Calculated properties

ZrMoN<sub>2</sub> (space group P-6m2), ε<sub>biax</sub> = -0.5% in the (0001) plane / PET-OMAD-S (machine-learned potential) / energy relative to the unstrained cell: 1.036 meV/atom / mean in-plane stress, positive in tension: -2.682 GPa
MoRu (space group P-6m2), ε<sub>biax</sub> = +1.6% in the (0001) plane / PET-MAD-S 1.6 (machine-learned potential) / volume: 14.9 Å³ per atom
AgInTcCl<sub>6</sub> (space group R3) / rVV10 / volume: 23.8 Å³ per atom
HfNb3C2N2 (space group P-6m2) / MACE-MPA-0 (machine-learned potential) / elastic constant C44: 129.4 GPa
TiSnS<sub>2</sub>Se<sub>2</sub>, free-standing 2D crystal / GGA-PBE / lattice constant a: 3.579 Å / lattice constant b: 6.498 Å / mean distance to the nearest neighbour: 2.544 Å / height between the outermost atoms: 3.247 Å
C<sub>3</sub>Si<sub>5</sub> (space group Cmm2) / r²SCAN / volume: 12.3 Å³ per atom
copper zinc tin sulfide (Cu<sub>2</sub>ZnSnS<sub>4</sub>) (space group I-42m), ε<sub>biax</sub> = +1.6% in the (001) plane / CHGNet 0.3.0 (machine-learned potential) / energy relative to the unstrained cell: 1.005 meV/atom / mean in-plane stress, positive in tension: 0.466 GPa
Bi<sub>4</sub>O<sub>3</sub>S<sub>3</sub> (space group P2/m) / r²SCAN / mean electron mass: 0.29 electron masses
CuCdSn<sub>2</sub>O<sub>6</sub> (space group R3) / MACE-MPA-0 (machine-learned potential) / elastic constant C11: 218.3 GPa / elastic constant C12: 139.9 GPa / elastic constant C13: 80.27 GPa / elastic constant C33: 153.4 GPa / elastic constant C44: -12.83 GPa
Ca2FeSnO6 (space group #123) / GGA-PBEsol / density: 4.933 g/cm³ / mean distance to the nearest neighbour: 2.038 Å / lattice constant a: 3.913 Å / lattice constant c: 7.710 Å / mean distance from the Ca site to its 12 nearest neighbours: 2.757 Å
Mn2HfTiO6 (space group R3), +1% biaxial strain in the (0001) plane / GGA-PBEsol / calculated band gap: 0.94 eV
orthorhombic cesium lead tribromide (space group Pnma), ε<sub>biax</sub> = -2.4% in the (001) plane / PET-OMAD-S (machine-learned potential) / energy relative to the unstrained cell: 3.809 meV/atom / mean in-plane stress, positive in tension: -0.730 GPa